{"formula": "Ag2SiS3(110) surface", "sg": "Cmc21", "case": "top layer 2 S, then Si, from the bulk band edges", "xc": "HSE06", "ionization potential [eV]": 6.4}
{"formula": "VIrGe", "sg": "F-43m", "case": "(110) surface, ending in VIrGe over VIrGe, from the bulk band edges", "xc": "HSE06", "ionization potential [eV]": 4.8}
{"formula": "dirubidium peroxide (Rb2O2)", "sg": "Immm", "case": "(101) surface, top layer Rb, then 2 O, from the bulk band edges", "xc": "HSE06", "remark": "The ionisation energy lies outside the usual range, so it may be wrong", "ionization potential [eV]": 2.6}
{"formula": "Y3ScO6", "sg": "Ia-3", "case": "(111) surface, ending in 3 O over 3 O and 3 O, from the bulk band edges", "xc": "HSE06", "ionization potential [eV]": 6.9}
{"formula": "zirconium triselenide (ZrSe3)", "sg": "Cmcm", "case": "(130) surface, top layer Se, then Se (out of ZrSe), Zr (out of ZrSe), Se and Se, from the bulk band edges", "xc": "HSE06", "ionization potential [eV]": 5.5}
{"formula": "Bi2Ti4O11", "sg": "C2/m", "case": "(40-3) surface, ending in O over O and O, from the bulk band edges", "xc": "HSE06", "ionization potential [eV]": 8.0}
{"formula": "double perovskite lanthanum nickel manganese oxide(010) surface", "sg": "P21/c", "case": "top layer 2 O, then La2NiMnO2, from the bulk band edges", "xc": "HSE06", "ionization potential [eV]": 6.5}
{"formula": "Zn3MnSe4 (zinc manganese selenide)", "sg": "I-42m", "case": "(001) surface, top layer a half-occupied layer of Zn, then 2 Se, from the bulk band edges", "xc": "HSE06", "ionization potential [eV]": 6.0}
{"formula": "La2Ti2SiO9(010) surface", "sg": "C2/m", "case": "top layer Ti (out of TiO4), then 4 O (out of TiO4) and O, from the bulk band edges", "xc": "r2SCAN", "ionization potential [eV]": 7.0}
{"formula": "C28H28Cu2I2N6S2(001) surface", "sg": "P-1", "case": "top layer H (out of HS), then C, H, a half-occupied layer of H, C (out of CH2) and NI, from the bulk band edges", "xc": "HSE06", "ionization potential [eV]": 5.7}
{"formula": "MgAl2O4", "sg": "Cmcm", "case": "(130) surface, ending in MgO over 2 O, from the bulk band edges", "xc": "HSE06", "ionization potential [eV]": 6.6}
{"formula": "calcium fluorotitanate (CaTiF6)", "sg": "Fm-3m", "case": "(111) surface, top layer a half-occupied layer of Ca, then 3 F, from the bulk band edges", "xc": "r2SCAN", "ionization potential [eV]": 10.6}
{"formula": "Ruddlesden-Popper Sr3Fe2O6(103) surface", "case": "top layer Sr, then 2 O, from the bulk band edges", "xc": "r²SCAN+U", "ionization potential [eV]": 3.4}
{"formula": "CaZnO2 (calcium zinc oxide)", "sg": "Pna21", "case": "(110) surface, top layer Ca, then O and Zn, from the bulk band edges", "xc": "HSE06", "ionization potential [eV]": 5.5}
{"formula": "ScAl3N4 (scandium aluminum nitride)", "sg": "Cm", "case": "(11-1) surface, top layer ScAlN2, then Al2N2, from the bulk band edges", "xc": "HSE06", "ionization potential [eV]": 4.8}
{"formula": "Ag2In2TeS3(20-1) surface", "sg": "C2", "case": "top layer S, then In, from the bulk band edges", "xc": "HSE06", "ionization potential [eV]": 6.1}
{"formula": "Ag3AsSe3(11-20) surface", "sg": "R3c", "case": "top layer Se, then a half-occupied layer of As and Ag, from the bulk band edges", "xc": "HSE06", "ionization potential [eV]": 5.1}
{"formula": "BaAu2SiSe4(001) surface", "sg": "I222", "case": "top layer Au, then 2 Se, from the bulk band edges", "xc": "HSE06", "ionization potential [eV]": 5.1}
{"formula": "SrNi2(AsO4)2(0001) surface", "sg": "R-3", "case": "top layer a half-occupied layer of Sr, then O, from the bulk band edges", "xc": "r²SCAN+U", "ionization potential [eV]": 5.8}
{"formula": "C6H12Cl2GeSe2(110) surface", "sg": "Cmc21", "case": "top layer Cl, then Cl, Ge, H, CH2, 2 H, H, C, CSe and H, from the bulk band edges", "xc": "HSE06", "ionization potential [eV]": 6.2}
{"formula": "RbSb2(PO4)(SO4)2(001) surface", "sg": "P-1", "case": "top layer a half-occupied layer of O, then S, 2 O, a half-occupied layer of O and Rb, from the bulk band edges", "xc": "HSE06", "ionization potential [eV]": 9.0}
{"formula": "mackinawite (iron monosulfide)", "sg": "P4/nmm", "case": "(001) surface, top layer S, then 2 Fe, from the bulk band edges", "xc": "r²SCAN+rVV10", "ionization potential [eV]": 5.2}
{"formula": "Y3BiO7 (yttrium bismuth oxide)", "sg": "P-1", "case": "(010) surface, top layer O, then O and 2 O, from the bulk band edges", "xc": "r2SCAN", "ionization potential [eV]": 6.3}
{"formula": "Na3NbS4 (sodium niobium sulfide)", "sg": "Fdd2", "case": "(100) surface, top layer S, then a half-occupied layer of S and S, from the bulk band edges", "xc": "r2SCAN", "ionization potential [eV]": 6.6}
{"formula": "C8H10BaN2O7(11-1) surface", "sg": "C2/c", "case": "top layer H2O (out of CH4O2N), then CH, C (out of CO), O (out of CO), H, BaCO, CH2ON (out of CH4O2N) and CON, from the bulk band edges", "xc": "HSE06", "ionization potential [eV]": 6.9}
{"formula": "Sr3GeN3(01-12) surface", "sg": "R-3", "case": "top layer Sr, then N, from the bulk band edges", "xc": "r2SCAN", "ionization potential [eV]": 2.9}
{"formula": "strontium metavanadate (SrV2O6)", "sg": "Pnma", "case": "(001) surface, top layer O, then O and VO, from the bulk band edges", "xc": "HSE06", "ionization potential [eV]": 8.3}
{"formula": "Sr2ZrTe4 (strontium zirconium telluride)", "sg": "Pbam", "case": "(010) surface, top layer Te, then Zr, from the bulk band edges", "xc": "r²SCAN+rVV10", "ionization potential [eV]": 5.4}
{"formula": "Cd4Te3Se(100) surface", "sg": "P-43m", "case": "top layer a half-occupied layer of Cd, then TeSe, from the bulk band edges", "xc": "HSE06", "ionization potential [eV]": 5.6}
{"formula": "FeIn3Ti2O10 (iron indium titanium oxide)", "sg": "P21", "case": "(101) surface, top layer O, then O and TiO2, from the bulk band edges", "xc": "r²SCAN+U", "ionization potential [eV]": 6.9}
{"formula": "Ni4Nb2O9 (nickel niobium oxide)", "sg": "Pbcn", "case": "(001) surface, top layer a half-occupied layer of Ni, then O, O, O, Nb, Ni, 3 O, Ni, Nb, O, O, O and 2 Ni, from the bulk band edges", "xc": "r²SCAN+U", "ionization potential [eV]": 4.9}
{"formula": "β-osmium tetraphosphide(111) surface", "case": "top layer P, then P and Os, from the bulk band edges", "xc": "r2SCAN", "ionization potential [eV]": 5.4}